Simulation summary

Y5NS5 [C2/m]; r2SCAN meta-GGA; unscreened plasma energy of the conduction electrons: 3.84 eV; lowest of the three principal unscreened plasma energies: 3.38 eV; lowest plasmon energy ħω_pl: 1.78 eV; energy width of the transparent range above the plasmon: 1.32 eV; solar absorptance of an opaque sample: 61 %; visible light transmittance of a 10 nm film: 90 %